(101) surface of α-cristobalite SiO2 with 4.9 single Si-OH groups per nm², reaction O-H* + Ru(tmm)(CO)3 → O-Ru(CO)3(tmm·H)* (Ru(tmm)(CO)3 = tricarbonyl(trimethylenemethane)ruthenium) at a full inhibitor layer of (dimethylamino)trimethylsilane (bound by SiMe3(NMe2) + H* → SiC3H9* + C2H7N; 2.5 per nm²), less one molecule per cell,, 1.63 nm² cell, gas at 10 Pa by transition-state theory on rev-vdW-DF2//r²SCAN+rVV10 (remark: not checked against measurements; with estimated vibrations) → Arrhenius activation energy of the reaction from the adsorbed state at 250 °C 1.15 eV, log10(k/s⁻¹) from the adsorbed state at 250 °C 1.0, log k_b (base 10, backward reaction, s⁻¹) at 250 °C 3.5, base-10 logarithm of the per-site forward rate in s⁻¹ at 250 °C, assuming no reverse reaction -7.4